Computed values

Compound & Space group & System & Functional & Remark & Result \\
\hline
Ga2MgTe4 & #82 & - & HSE06 hybrid DFT & - & net magnetization 0.0 Bohr magnetons per atom \\
Sn2AgTe3 & #164 & (01-12) face, slab: large & the study of adsorption in HSE06 (starting from r2SCAN+rVV10's structures) & - & ΔE_ads(CO) at the HSE06 level 0.00 eV \\
ZnAu5Pd2 & #55 & - & r2SCAN meta-GGA & - & ρ 16.00 g/cc; decomposition energy (negative if stable) 7 meV per atom; E_coh per atom 3.55 eV per atom; density of states at the Fermi level 0.25 per eV per atom \\
MnLiI3 & #148 & (01-15) face, slab: large & the study of adsorption in HSE06 (starting from r2SCAN's structures) & - & ΔE_ads(CO) at the HSE06 level -0.29 eV \\
Zn2Hg3TeSe4 & #44 & - & HSE06 hybrid DFT & - & calculated min. direct gap 0.27 eV; calculated E_g^SOC 0.20 eV \\
AgLaCa2F8 & #139 & - & PBE0 & - & calculated bandgap energy 6.3 eV \\
AlMg11Ba & #12 & H interstitial (H_i) & r2SCAN meta-GGA & - & binding energy of a single interstitial H atom 0.16 eV; relaxation volume of one H interstitial 1.6 Å^3; change in the cell's net magnetic moment due to a single hydrogen interstitial 0.00 μ_B \\
Ni2GaO4 & Fd-3m & (100) surface & r2SCAN meta-GGA & on the NiO2 side of (100), with the saddle 0.23 eV below the gas & r2SCAN NH3(g) dissociative chemisorption barrier 0.00 eV \\
CuGe64 & #166 & - & r2SCAN meta-GGA & - & shear modulus 45 GPa; tensile modulus 111 GPa \\
Cu3SbSe3 & #62 & - & r2SCAN meta-GGA & - & formation energy of the most stable exchange antisite pair 0.88 eV \\
Bi2CaSe4 & #166 & - & r2SCAN+rVV10 & - & energy of exfoliation 17.9 meV Å⁻²; exfoliation energy without dispersion correction 3.72 meV Å⁻² \\
Sc4CS2 & #65 & - & r2SCAN+rVV10 & - & ρ 3.33 g/cc; decomposition energy (negative if stable) 45 meV per atom; E_coh per atom 5.90 eV per atom; density of states at the Fermi level 0.43 per eV per atom \\